First-principles data

ordered Ge₀.₅Sn₀.₅Se₂, sheet by HSE06 → calculated VBM–CBM gap 0.89 eV
monoclinic Ga₅AlN₆ [Cm, monoclinic], (001) biaxial strain, ε = +2.4% by HSE06@PBE → calculated direct band gap 2.942 eV
monoclinic ordered Mg₀.₂Cd₀.₈O [Cm, monoclinic] by GGA-PBEsol → cell volume per atom 15.2 A^3/atom
orthorhombic Ti₃Co₂Ni₂Si₅ [Pmm2, orthorhombic] by WC (remark: doubtful: it includes the strain energy of another functional's geometry) → heat of formation -0.60 eV/atom
MgSiO3 [C2/m] by GGA-PBEsol → heat of formation -2.73 eV/atom [experiment: MgSiO3 (enstatite (α1), Pbca): formation enthalpy -1550 kJ/mol (298 K)]
orthorhombic ordered Hf₀.₅Ti₀.₅O₂ [Pmmm, orthorhombic] by GGA-PBEsol → cell parameter a 3.087 Å, unit cell dimension b 6.638 Å, c-axis length 6.677 Å, ρ_calc 7.048 g/cm^3, nearest-neighbor distance averaged over all atoms 1.995 Å, minimum first-shell distance around Hf 2.026 Å [experiment: Hf0.5Ti0.5O2 (Pbcn): density 7.21 g/cm³]
trigonal WVS₂Te₂ [P3m1, trigonal] by GGA-PBE (remark: doubtful: it includes the strain energy of another functional's geometry) → heat of formation -0.47 eV/atom
ordered AlSe₀.₅S₀.₅, sheet by GGA-PBEsol → electron affinity 4.07 eV